First-principles data

Calculations on tetragonal MnFe$_{4}$Co$_{4}$Ni in P4mm, tetragonal (uniaxial strain ε = +3% along [110]) with PBEsol yield a calculated band gap of 0.00 eV.